Calculated properties

## calcium nitride(11-20) surface [P-3m1], 9.6 Å slab
HSEsol results
calculated band gap: 1.34 eV
experiment: bulk Ca3N2 (α, anti-bixbyite, Ia-3): band gap 1.55 eV

## Co4CuNi3P4 [I-42m]
vdW-DF2 results
density of states within about 0.4 eV of the Fermi level: 0.424 states/eV per atom

## TiWSiC3 [P3m1]
mBEEF results
remark: doubtful: it includes the strain energy of another functional's geometry
formation energy: 0.12 eV per atom

## MgAg2GeSe4 [I-4], (100) surface, 8.9 Å film
DFT-PBEsol results
mean distance to the nearest neighbour: 2.428 Å
distance between the film's outermost nuclei: 9.253 Å
shortest distance between two atoms: 2.268 Å

## Bi2GaIn6, (001)-oriented film, approximately 8 Å thick, indexed in the ordered unit cell, with Hg on the outermost In sites
DFT-r2SCAN results
remark: doubtful
density of states within about 0.2 eV of the Fermi level: 0.456 states/eV per atom

## CuRh3(100) surface [I4/mmm], 5.6 Å slab
DFT-PBEsol results
remark: doubtful
density of states within about 0.2 eV of the Fermi level: 1.756 states/eV per atom

## Tl2SeI4 [I4/mmm]
TASK results
mean electron effective mass: 0.64 electron masses

## CdSrRaSb2 [Cmc21]
DFT-r2SCAN results
lattice constant a: 4.892 Å
lattice constant b: 19.16 Å
lattice constant c: 7.875 Å